DFT results

Calculations on tetragonal Ni2MnGa(100) surface (No. 139) (5.6 Å thin film) with r²SCAN yield a magnetic moment of 1.14 μ_B/atom.
With PBEsol+SOC, we obtain for monoclinic Fe3Ir8(100) surface (No. 12) (8.1 Å thin film) a magnetic moment of 0.71 μ_B/atom.
Calculations on a two-dimensional structure of monoclinic WMoVSe6 (No. 8) (1 monolayer) with rVV10 yield a magnetic moment of 0.11 μ_B/atom.
With HSE06, we obtain for triclinic Ca4MnCoTa2O12 (No. 2) a magnetic moment of 0.30 μ_B/atom.